formula & symmetry & system & functional & remark & result \\
\hline
TlSbS3 & Pnma, no. 62 & - & r²SCAN & - & theoretical band gap Eg 0.00 eV \\
NbCd & Pmma, no. 51 & - & GGA-PBEsol & - & DOS within ~0.2 eV of EF 0.779 states/eV per atom; average band velocity magnitude at EF 3.833 10⁵ m/s \\
Ta3V & P2/m, no. 10 & (001) in-plane biaxial strain of -0.8% & PET-OMAD-S (machine-learned potential) & - & E_strained − E_unstrained 0.684 meV/atom; average in-plane normal stress (+ tensile, − compressive) -0.861 GPa \\
iron(II) telluride (FeTe) & - & 2D sheet & WC & - & workfunction 4.42 eV \\
AlIn2GaO6 & R3 & - & MACE-MPA-0 (machine-learned potential) & - & incompressibility 168 GPa \\
ordered CsPbCl1.5I1.5 & Pmm2, no. 25 & - & GGA-PBE & - & heat of formation -1.32 eV/atom \\
ZrSi2N4 & Pm, no. 6 & uniaxial [100] strain of +1% & GFN1-xTB (tight binding) & doubtful: it relaxed to a cell whose proportions differ from the given one's by over 8% & mean atomic volume 12.3 A^3/atom \\
Co2PBr & P-6m2, no. 187 & (0001) in-plane biaxial strain of -1% & GGA-PBEsol & - & mean atomic volume 13.8 A^3/atom \\
W3S5Se & - & 2D sheet, +1.5% uniaxial strain along the shortest lattice vector & GGA-PBE & doubtful & valence band maximum below the vacuum level 5.43 eV \\
YCu2InO4 & C2/m, no. 12 & - & MACE-MPA-0 (machine-learned potential) & without LO-TO splitting & maximum zone-center phonon frequency (no LO-TO splitting) 623 cm^-1 \\
PbBaZr2O6 & P4/mmm, no. 123 & - & MACE-MPA-0 (machine-learned potential) & - & mean atomic volume 15.2 A^3/atom \\
CoZrP2 & P4/nmm & +3% uniaxial strain along [001] & MACE-MPA-0 (machine-learned potential) & - & E_strained − E_unstrained 5.959 meV/atom; σ (uniaxial, tension positive) 4.717 GPa \\